Simulation summary

gaseous AlI3
functional: rev-vdW-DF2//r2SCAN+rVV10
remark: only r2SCAN+rVV10 has a lab check's verdict
E(dimer) − 2E(monomer), per dimer: -1.01 eV